Calculated properties

Compound	Method	Remark	Result
single In adatom on a free-standing pristine 1T-HfSe2 monolayer	rev-vdW-DF2 on r2SCAN+rVV10 geometries	the same calculation in r2SCAN+rVV10 missed its lab check	E_ads at the most favorable site, referenced to the isolated atom, positive for binding 2.21 eV
single Sb atom on free-standing monolayer 1H-WSe2 with a single W vacancy	r2SCAN+rVV10	this method missed its lab check	E_ads at the most favorable site, referenced to the isolated atom, positive for binding 3.65 eV; E_TS (through-sheet penetration, free atom = 0) -1.13 eV; energy at the most stable site relative to bulk Sb -0.86 eV; energy at the through-sheet saddle point with respect to bulk antimony 1.66 eV; energy of the lowest-energy site referenced to the adatom on the pristine sheet -3.40 eV; saddle-point energy for permeation through the sheet, relative to an adatom on the pristine sheet -0.88 eV
one zinc atom on a suspended hexagonal BN single layer with one boron monovacancy	rev-vdW-DF2 on r2SCAN+rVV10 geometries	the same calculation in r2SCAN+rVV10 missed its lab check	E_ads at the most favorable site, referenced to the isolated atom, positive for binding 4.54 eV; E_TS (through-sheet penetration, free atom = 0) -3.81 eV; energy of the lowest-energy site referenced to the adatom on the pristine sheet -4.42 eV; saddle-point energy for permeation through the sheet, relative to an adatom on the pristine sheet -3.69 eV
isolated Ag atom on suspended single-layer h-BN containing a hexavacancy whose 6 edge atoms are each passivated by one H	RPBE on r2SCAN+rVV10 geometries	the same calculation in r2SCAN+rVV10 missed its lab check	E_ads at the most favorable site, referenced to the isolated atom, positive for binding -0.19 eV; E_TS (through-sheet penetration, free atom = 0) 1.15 eV; energy of the lowest-energy site referenced to the adatom on the pristine sheet -0.04 eV; saddle-point energy for permeation through the sheet, relative to an adatom on the pristine sheet 0.92 eV